First-principles data

r²SCAN predicts that the Zr₈CN₂ (0 1 0) surface (space group C2/m, no. 12) (11.5 Å thick film) has a work function Φ of 3.02 eV.
GGA-PBEsol predicts that the (010) surface of Pt3S2Se2Te2 (space group C2/m) (7.7 Å film) has a work function Φ of 4.80 eV.